Calculated properties

SCAN+rVV10 run on orthorhombic SnSb₃ [Pmm2] (remark: doubtful: the cell may not be fully relaxed) finished: density of states within about 0.4 eV of the Fermi energy = 0.482 states/eV per atom
r²SCAN+D4 run on monoclinic La₈P₄S₃ [C2/m] finished: density of states within about 0.4 eV of the Fermi energy = 0.541 states/eV per atom
r²SCAN+SOC run on La2Pt3AgSn4 [P-4m2] finished: density of states within about 0.4 eV of the Fermi energy = 0.427 states/eV per atom
MS-PBEl run on Mg2Pd3Sb [P-3m1], neutral Pd-on-Mg antisite (site 1 of 3), 36-atom cell finished: density of states within about 0.4 eV of the Fermi energy = 0.376 states/eV per atom
r²SCAN+SOC run on rhombohedral PtNi₃GeSi₃ [R3] finished: density of states within about 0.4 eV of the Fermi energy = 0.367 states/eV per atom
rVV10 run on hexagonal ZrMo₃S₈ [P6̄m2], molybdenum-site bismuth (site 2 of 2), 1 out of 9 finished: density of states within about 0.4 eV of the Fermi energy = 0.258 states/eV per atom
GGA-PBEsol run on tetragonal Sr₂Ag₄BiSb₃ [P4̄m2], antimony-site lead (4-fold site), 1 out of 12 finished: density of states within about 0.4 eV of the Fermi energy = 0.252 states/eV per atom
HSE run on trigonal Fe₃Co₂PtNi₆ [P3m1], nickel-site silver (site 2 of 6), doped with 16.7% silver (remark: doubtful: the cell isn't fully relaxed) finished: density of states within about 0.4 eV of the Fermi energy = 0.385 states/eV per atom, spin polarization near the Fermi level = -39.58 %, total spin moment per cell = 18.68 μ_B, largest local magnetic moment (spin contribution) = 3.457 μ_B
HSE run on Sc4CNO2 [I4/mmm] finished: density of states within about 0.4 eV of the Fermi energy = 0.158 states/eV per atom
MVS run on Mg6CoNiAu4 [I4/mmm] finished: density of states within about 0.4 eV of the Fermi energy = 0.386 states/eV per atom, spin polarization near the Fermi level = -19.68 %, largest local magnetic moment (spin contribution) = 1.617 μ_B
rev-vdW-DF2 run on triclinic Li₂IrBr₄Cl₂ [P1̄] finished: density of states within about 0.4 eV of the Fermi energy = 0.650 states/eV per atom, excess enthalpy over a mechanical mixture of R3̄ Li₂IrCl₆ and R3̄ Li₂IrBr₆ = -0.562 meV atom⁻¹
vdW-DF-cx run on tetragonal La₂Ni₂GeSi [P4mm], silicon-site indium, 1 out of 4 finished: density of states within about 0.4 eV of the Fermi energy = 0.845 states/eV per atom